Calculated properties

At the PBE+D3(BJ) level, a two-dimensional structure of Se4SnZr (No. 10) (number of layers: 3) shows an average distance from each atom to its closest neighbor of 2.695 Å, a thickness d from the bottommost to the topmost atom of 15.35 Å and a mean interlayer distance of 6.068 Å.
At the rev-vdW-DF2 level, Bi3Ge2SbTe8 (No. 6) shows a lattice parameter along the a axis of 7.534 Å, a unit-cell parameter b of 4.339 Å, a length of lattice vector c of 13.98 Å, a D_calc of 7.069 g/cm3, an average distance from each atom to its closest neighbor of 3.017 Å and a β angle of the conventional unit cell of 100.3 °.
According to optB88-vdW, substitutional phosphorus on the sulfur site (site 2 of 2) in 4H-S2Sn (site fraction 1/16) (remark: doubtful) has a net spin magnetisation per cell of 0.189 μ_B and a largest on-site spin moment of 0.082 μ_B.
At the GGA-PBE level, the (11-20) surface of ZnSiPAs (R3m) (3.9 Å film) shows an average distance from each atom to its closest neighbor of 2.256 Å, a film thickness (nucleus to nucleus) of 3.031 Å and a minimum atomic pair distance r_min of 2.147 Å.
At the LDA level, WC-type NNb(11-20) (No. 187) (14.6 Å slab) shows a DOS near EF (about ±0.2 eV) of 0.353 states/eV per atom.
According to PET-OMat-S (machine-learned potential), a neutral tin-on-bismuth antisite defect (next to 1 Sn and 3 Zn) in Bi2SnZn (No. 160) (relative to the pure elements, supercell of 28 atoms) has a formation enthalpy of 0.23 eV.
According to PBE+D3(BJ), substitutional selenium on the bromine site in BrPV (No. 186) (site fraction 1/8) has a DOS near EF (about ±0.4 eV) of 0.632 states/eV per atom, an electron spin polarization in an energy window around EF of -0.68 %, a net spin magnetisation per cell of 4.158 μ_B and a largest on-site spin moment of 0.490 μ_B.
At the GGA-PBE level, a neutral missing arsenic atom (next to 1 Al and 3 Ga) in AlAs6Ga5 (No. 21) (supercell of 24 atoms) shows an average outward displacement of the defect's nearest neighbors of -0.165 Å and a largest atomic shift in the host crystal of 0.474 Å.
According to revPBE, a neutral missing aluminum atom (site 2 of 3) in Al3O6Sc (No. 8) (relative to the pure elements, supercell of 30 atoms) (remark: doubtful: it includes the strain energy of another functional's geometry) has a formation enthalpy of 10.60 eV.
According to optB88-vdW, ordered PbS0.5Se0.5(11-20) (No. 166) (6.5 Å slab) (remark: doubtful: it includes the strain energy of another functional's geometry) has a specific surface energy of 0.68 J m⁻².
At the GGA-PBE level, HSeY(11-20) (No. 187) (3.8 Å slab) (remark: doubtful: it includes the strain energy of another functional's geometry) shows a specific surface energy of 0.78 J m⁻².
At the SCAN level, the (001) surface of TaNb2C3 (I4/mmm) (13.4 Å film) shows a DOS near EF (about ±0.2 eV) of 0.307 states/eV per atom.
According to vdW-DF-cx, substitutional zinc on the gallium site in Cu2GaO4Sc (No. 164) (site fraction 1/4) has a ΔE_sub of 1.43 eV.
According to GGA-PBEsol, a neutral missing beryllium atom in alpha-BeO4S (supercell of 30 atoms) has a net spin magnetisation per cell of 2 μ_B and a largest on-site spin moment of 0.247 μ_B.
According to GGA-PBEsol, CMoTi(11-20) (No. 156) (7.5 Å slab) (remark: doubtful: it includes the strain energy of another functional's geometry) has a specific surface energy of 3.26 J m⁻².
According to WC, GeSeSn4Te4 (No. 160) (remark: doubtful: it includes the strain energy of another functional's geometry) has a ΔHf of -0.29 eV/atom.